Computed values

NbTi [Pmmn, No. 59] by PBE (remark: doubtful) -> mean Fermi velocity 3.196 10⁵ m/s
B2 AlIr [Pm-3m, No. 221] by LDA -> mean Fermi velocity 4.014 10⁵ m/s, Drude plasma energy (mean over directions) 4.422 eV, resistivity times mean free path, ρλ (mean over directions) 22.89 10⁻¹⁶ Ω m²
AgIn [Pm-3m, No. 221] by r2SCAN (remark: doubtful) -> mean Fermi velocity 12.80 10⁵ m/s
hcp Co, ε_biax = +3.6% in the (0001) plane by PBEsol (remark: doubtful) -> mean Fermi velocity 3.326 10⁵ m/s
Nb2CN [P3m1] by PBE (remark: doubtful) -> mean Fermi velocity 3.228 10⁵ m/s
Sb [Pm-3m, No. 221] by PBEsol+D3(BJ) -> mean Fermi velocity 16.48 10⁵ m/s
dyscrasite (Ag3Sb) [Pmm2, No. 25], ε_biax = -2% in the (100) plane by PW91 (remark: doubtful) -> mean Fermi velocity 9.218 10⁵ m/s
NbBiCl [R3m] by LDA -> mean Fermi velocity 4.670 10⁵ m/s
CdLi [Pm-3m, No. 221] by r2SCAN (remark: doubtful) -> mean Fermi velocity 11.50 10⁵ m/s
Pt2Mo-type Ni2V [Immm, No. 71], ε_biax = -0.5% in the (100) plane by MS2 -> mean Fermi velocity 3.476 10⁵ m/s
AsIn2N [R3m, No. 160], ε_biax = -3% in the (0001) plane by PBEsol (remark: doubtful) -> mean Fermi velocity 3.582 10⁵ m/s
Ag2CuSn [P3m1], at 2.5 GPa by LDA (remark: doubtful) -> mean Fermi velocity 9.321 10⁵ m/s
L11 CuPt, ε_biax = +1% in the (0001) plane by LDA -> mean Fermi velocity 7.329 10⁵ m/s, energy relative to the unstrained cell 3.095 meV/atom, mean in-plane stress, positive in tension 4.201 GPa
NiPd [Pm-3m, No. 221], at a pressure of 1.5 GPa by PBE -> mean Fermi velocity 2.997 10⁵ m/s, spin polarisation near the Fermi level -62.25 %, largest spin moment on one atom 0.807 μB
AgGaInPt [F-43m, No. 216] by SCAN -> mean Fermi velocity 7.508 10⁵ m/s
NiS [P6_3/mmc, No. 194], in the unit cell of NiSe by r2SCAN -> mean Fermi velocity 2.139 10⁵ m/s, spin polarisation near the Fermi level -4.48 %, largest spin moment on one atom 1.323 μB [lab value: unstrained NiS (P63/mmc): ordered moment = 1.5 μB (for Ni, just below the first-order magnetic transition)]
1T-PtSe2 [P-3m1] by PBE+D3(BJ) (remark: doubtful) -> mean Fermi velocity 4.735 10⁵ m/s
AuIn [P-3m1, No. 164] by revPBE (remark: doubtful) -> mean Fermi velocity 8.602 10⁵ m/s
Se [Pmma, No. 51], ε_biax = +1.2% in the (100) plane by LDA (remark: doubtful) -> mean Fermi velocity 11.97 10⁵ m/s
L12 AuCu3 [Pm-3m], +1.6% biaxial strain in the (001) plane by BLYP (remark: doubtful) -> mean Fermi velocity 8.895 10⁵ m/s
AuCu3-type In3Sc [Pm-3m, No. 221], in the unit cell of YIn3 by PBE (remark: doubtful) -> mean Fermi velocity 5.923 10⁵ m/s
L10 CoFe [P4/mmm, No. 123], at a pressure of 7.5 GPa by r2SCAN (remark: doubtful) -> mean Fermi velocity 5.736 10⁵ m/s
P2RuTa [Pmm2, No. 25], in the unit cell of TaNbP2 by PBEsol (remark: doubtful) -> mean Fermi velocity 3.289 10⁵ m/s
Ag3Pt [Pm-3m, No. 221], ε_biax = +2.25% in the (001) plane by PW91 -> mean Fermi velocity 8.799 10⁵ m/s, energy relative to the unstrained cell 3.655 meV/atom, mean in-plane stress, positive in tension 1.699 GPa
CGeSn2 [R3m, No. 160] by revPBE (remark: doubtful) -> mean Fermi velocity 6.472 10⁵ m/s
HfN2Zr [P-6m2, No. 187], ε_biax = -3% in the (11-20) plane by PBE (remark: doubtful) -> mean Fermi velocity 4.851 10⁵ m/s, energy relative to the unstrained cell 39.94 meV/atom
Pb3Sn [P-4m2, No. 115] by PBEsol (remark: doubtful) -> mean Fermi velocity 6.954 10⁵ m/s
AuZn3 [Pm-3m], on the lattice of AuCu3 by rSCAN -> mean Fermi velocity 13.83 10⁵ m/s
Al2CuTi [R3m, No. 160] by AM05 (remark: doubtful) -> mean Fermi velocity 3.153 10⁵ m/s
Cd2SbBr [P3m1], on the lattice of Cd2AsBr by LAK (remark: doubtful) -> mean Fermi velocity 4.617 10⁵ m/s
CuGaO2 [P-6m2] by PBEsol -> mean Fermi velocity 2.803 10⁵ m/s, spin polarisation near the Fermi level -37.72 %
AsBrCoHg [P3m1, No. 156] by PBE -> mean Fermi velocity 2.717 10⁵ m/s